Computed values

| Formula | Symmetry | Case | Functional | ΔHf (EF = E_VBM + Eg/2) [eV] |
|---|---|---|---|---|
| In2GeSe | #122 | H(i), in the growth that favours it most | r²SCAN+rVV10 with HSE06 band edges | 1.04 |